| formula | system | functional | remark | IIR per cell (E ⊥ surface) [km/mol] |
|---|---|---|---|---|
| Ir(111) (clean) | band of the Ir-F stretch of F bonded to Ir (one mode per cell) at the reacting site before the step F* + H* → HF (earlier: HF dissociates at a bond to H), 1.0 nm² cell | r2SCAN+rVV10 | not checked against measurements | 19 |
| Si(100)-(2×1)-H phase with all dimers doubly occupied as H–Si–Si–H | band of the Ir-Si stretch of Si bonded to Ir and three Si (mixed with the motion of the slab's own bonds; one mode per cell) at the reacting site after the step Si-H* + Ir(acac)3 → Si-Ir(acac)2* + Hacac, 1.2 nm² cell | rev-vdW-DF2 | not checked against measurements; the product may have lower forms; less sure, as it couples to atoms that were held | 20 |